1. NiSnSb (Pmn21), (100) surface, 10.3 Å film: mBEEF work function φ 4.58 eV
2. Pt$_{5}$Ag$_{6}$, slab cut parallel to the (100) plane, ~9 Å slab cut parallel to the {211} planes of the cubic parent structure: HSE03 (remark: doubtful) work function φ 5.24 eV
3. (010)-oriented monoclinic TiWNi$_{2}$Si$_{2}$ surface (P2$_{1}$/m), film 7.2 angstroms in thickness: PBEsol work function φ 4.69 eV
4. (100)-oriented orthorhombic BaCoSi$_{2}$ surface (Pmmn), film 5.8 angstroms in thickness: r2SCAN work function φ 3.06 eV
5. (10$\bar{1}$0)-oriented hexagonal Ca$_{3}$PdIn$_{3}$Sn$_{2}$ surface (P$\bar{6}$2m), film 6.5 angstroms in thickness: HSE03 work function φ 3.75 eV
6. (100)-oriented monoclinic Hf$_{3}$AuGa$_{3}$ surface (C2/m), film 9.6 angstroms in thickness: PBEsol work function φ 4.13 eV
7. tetragonal disilicon carbide (Si$_{2}$C) (I$\bar{4}$m2), (100) facet, film 8.1 angstroms in thickness: PBEsol work function φ 4.66 eV
8. (110)-oriented tetragonal Hf$_{2}$TaAu surface (P4/mmm), film 9.5 angstroms in thickness: r2SCAN work function φ 4.19 eV
9. BaMnCoP$_{2}$, slab cut parallel to the (100) plane, approx. thickness 8 Å, Ti instead of the outermost Mn: r2SCAN (remark: doubtful) work function φ 3.73 eV
10. (10$\bar{1}$0)-oriented hexagonal TiPo surface (P6$_{3}$/mmc), film 12.9 angstroms in thickness: r2SCAN+SOC work function φ 3.85 eV
11. Pt$_{2}$Cu, slab cut parallel to the (001) plane, ≈11-Å-thick layer: vdW-DF3-opt1 work function φ 5.96 eV
12. MgZnGa (P-6m2), (11-20) surface, 10.8 Å film: PBEsol (remark: doubtful) work function φ 4.23 eV
13. CrRh$_{2}$, slab cut parallel to the (001) plane, approx. thickness 11 Å, Mo instead of the outermost Cr: HSE06 work function φ 5.04 eV
14. (0001)-oriented hexagonal Rh$_{3}$Pt surface (P6$_{3}$/mmc), film 4.4 angstroms in thickness: PBEsol work function φ 5.40 eV
15. CoSe, sheet: r2SCAN work function φ 4.48 eV
16. (010)-oriented monoclinic Ag$_{3}$Al$_{5}$ surface (Cm), film 7.3 angstroms in thickness: PBEsol work function φ 4.22 eV